[PET-OMat-S (machine-learned potential)] tetragonal Mo4PtNi3 [P4/mmm] (remark: without LO-TO splitting): highest-frequency Γ mode without LO–TO splitting = 221 cm^-1
[RPBE] Cd4SSe3 [Cm], +1% uniaxial strain along [010]: orientationally averaged effective hole mass (harmonic average) = 0.265 m_0, elastic strain energy = 0.381 meV/atom, stress along the uniaxial loading direction (positive for tension) = 0.405 GPa
[PET-MAD-S 1.6 (machine-learned potential)] monoclinic LuScTa2O8 [Cm]: mean atomic volume = 14.2 Å^3/atom
[LDA] ordered In0.5Ga0.5S, freestanding sheet (remark: doubtful): ionisation energy = 6.26 eV
[PBE] rhombohedral silver cobalt oxide (AgCoO2) [R-3m], +1.5% strain applied along the [0001] axis: calculated band gap E_g = 0.28 eV
[SCAN] hexagonal MgAl [P-6m2]: relative energy E_rel vs. the CuPt-type polymorph = 17.11 meV/atom
[PET-OMAD-S+D3(BJ) (machine-learned potential)] RbKHgO2 [I4mm], -1.2% uniaxial strain along [001]: mean atomic volume = 21.3 Å^3/atom
[revTPSS] cubic ordered BeTe0.75Se0.25 [P-43m]: electron effective mass m* = 0.36 m_0
[r2SCAN] trigonal ordered Ta0.5Nb0.5N [P-3m1], ordered P-3m1 structure with 25% unlike-atom pairs: D(E) averaged from about 0.4 eV below to about 0.4 eV above E_F = 0.166 states/eV per atom
[PBE] monoclinic Sc2GeHfO7 [Cm], (001) biaxial strain, ε_∥ = +2%, ε_⊥ = 0: electron effective mass m* = 1.70 m_0
[r²SCAN+rVV10] trigonal Ge2InSbTe5 [P3m1], -1.6% strain applied along the [1-100] axis: D(E) averaged from about 0.2 eV below to about 0.2 eV above E_F = 0.275 states/eV per atom, elastic strain energy = 1.262 meV/atom, stress along the uniaxial loading direction (positive for tension) = -0.800 GPa
[HSE06@PBE] MgZnSe2 [P3m1], +1.5% uniaxial strain along [11-20]: calculated band gap E_g = 2.43 eV